First-principles data

| Formula | Symmetry | Method | Result | experimental value |
|---|---|---|---|---|
| H2O | C2221, No. 20 | HSE06+D3 | formation energy -1.03 eV per atom | H2O (ice, P63/mmc): formation enthalpy -292.72 kJ/mol, or -1.0113 eV/atom (298 K) |
| CsGeH3(001) surface | P21/m, No. 11 | r²SCAN+rVV10 | ionization potential 4.30 eV | - |